Simulation summary

Crystal & System & Method & Remark & Initial-state O 1s binding-energy shift (relative to its element's mean in the defect-free film) [eV] & Initial-state O 1s binding-energy shift (relative to the same atom without the defect) [eV] \\
\hline
amorphous In-Ga-O with In:Ga = 2:1 & O atom (bonded to 3 In and 1 Ga; 3.97 Å from the defect) at an O vacancy (charge +2; the missing O was bonded to 4 In; nearest metals In at 2.2 Å, In at 2.4 Å, In at 2.6 Å, In at 2.7 Å and In at 3.5 Å) & r2SCAN & not checked against measurements; a learned potential made the glass; without the cell's charged background, about 0.2 eV higher per unit of positive charge; with the core hole its sign may differ & -0.11 & 0.18 \\
amorphous In-Ga-O with In:Ga = 3:1 & O atom (bonded to 3 In; 2.91 Å from the defect) at an O vacancy holding one H (charge -1; as H on metal; the missing O was bonded to 3 In and 1 Ga; nearest metals Ga at 1.7 Å, In at 1.9 Å, In at 2.4 Å, In at 2.5 Å and In at 3.6 Å) & r2SCAN & not checked against measurements; a learned potential made the glass; it may ionize in a larger cell; metals trap two of the electrons, and in HSE06 such forms are almost never as stable as charge +1; without the cell's charged background, about 0.2 eV higher per unit of positive charge; with the core hole its sign may differ & -0.38 & -0.24 \\
amorphous In-Zn-O with In:Zn = 1:5 & O atom (bonded to 4 Zn; 3.49 Å from the defect) at an O vacancy (charge 0; the missing O was bonded to 1 In and 3 Zn; nearest metals Zn at 1.7 Å, In at 1.8 Å, Zn at 2.1 Å, Zn at 2.2 Å and Zn at 3.2 Å) & r2SCAN & not checked against measurements; a learned potential made the glass; includes a lasting rearrangement of the glass; with the core hole its sign may differ & -0.23 & 0.10 \\
amorphous In-Ga-Zn oxide (In:Ga:Zn = 1:4:1) & O atom (bonded to 3 Ga; 3.61 Å from the defect) at interstitial H (charge +1; as a hydroxyl; nearest metals Ga at 2.4 Å, Ga at 2.4 Å, Ga at 2.7 Å, In at 3.1 Å and Ga at 3.1 Å) & r2SCAN & not checked against measurements; a learned potential made the glass; without the cell's charged background, about 0.2 eV higher per unit of positive charge; with the core hole its sign may differ & -0.29 & 0.21 \\
amorphous In-Ga-Zn oxide (In:Ga:Zn = 3:2:1) & O atom (bonded to 2 In and 1 Ga; 3.95 Å from the defect) at an O vacancy holding two H (charge +2; as one H on metal and a hydroxyl; the missing O was bonded to 2 In and 2 Ga; nearest metals Ga at 1.7 Å, In at 2.3 Å, In at 2.4 Å, Ga at 2.6 Å and In at 3.5 Å) & r2SCAN & not checked against measurements; a learned potential made the glass; without the cell's charged background, about 0.2 eV higher per unit of positive charge; with the core hole its sign may differ & -0.57 & 0.23 \\
amorphous In-Zn-O with In:Zn = 1:2 & O atom (bonded to 3 In and 1 Zn; to 3 In without the defect; 2.61 Å from the defect) at interstitial H (charge -1; as a hydroxyl; nearest metals Zn at 2.4 Å, Zn at 2.5 Å, In at 2.9 Å, Zn at 3.0 Å and In at 3.1 Å) & r2SCAN & not checked against measurements; a learned potential made the glass; it may ionize in a larger cell; metals trap two of the electrons, and in HSE06 such forms are almost never as stable as charge +1; includes a lasting rearrangement of the glass; without the cell's charged background, about 0.2 eV higher per unit of positive charge; with the core hole its sign may differ & -0.40 & 0.08 \\
amorphous Ga2O3 & O atom (bonded to 3 Ga; 2.74 Å from the defect) at an O vacancy with one H 2.4 Å away (charge -1; as H on metal; the missing O was bonded to 4 Ga; the metals nearest to the vacant site are Ga at 1.2 Å, Ga at 1.5 Å, Ga at 3.2 Å, Ga at 3.4 Å and Ga at 3.4 Å) & r2SCAN & not checked against measurements; a learned potential made the glass; metals trap two of the electrons; without the cell's charged background, about 0.2 eV higher per unit of positive charge; with the core hole its sign may differ & 0.38 & 0.39 \\
amorphous In-Zn oxide (In:Zn = 1:3) & O atom (bonded to 2 In and 2 Zn; 3.70 Å from the defect) at an O vacancy holding one H (charge -1; as H on metal; the missing O was bonded to 1 In and 3 Zn; nearest metals Zn at 1.9 Å, Zn at 2.1 Å, Zn at 2.1 Å, In at 2.2 Å and Zn at 3.1 Å) & r2SCAN & not checked against measurements; a learned potential made the glass; it may ionize in a larger cell; metals trap two of the electrons, and in HSE06 such forms are almost never as stable as charge +1; without the cell's charged background, about 0.2 eV higher per unit of positive charge; with the core hole its sign may differ & 0.14 & 0.02 \\